First-principles data

unsaturated As bond with As, Ga and In back-bonds, one each, near the interface of Al2O3 on As-terminated In0.5Ga0.5As(001), 1.4 Å into the In0.5Ga0.5As from interface 2, the lower As-terminated (001) face of In0.5Ga0.5As against Al2O3, total charge 0, reaction: among the atoms of As-H + HF, a step that breaks As-H, As-H and Al-F and forms As-F and H-H
functional: r²SCAN+rVV10
remark: one path at one site in one model; not checked against measurements
reactant-state energy measured from the neutral passivated site and a gas-phase HF molecule at infinite separation: -1.84 eV

Ge dangling bond with three Ge back-bonds in the near-interface region of Ge(001) covered by GeO2, 1.5 Å into the Ge from interface 2, total charge 0, reaction: Ge-H + HF → Ge-F + H2
functional: RPBE
remark: one path at one site in one model; the reactants have a lower arrangement; not checked against measurements
reactant-state energy measured from the neutral passivated site and a gas-phase HF molecule at infinite separation: 0.48 eV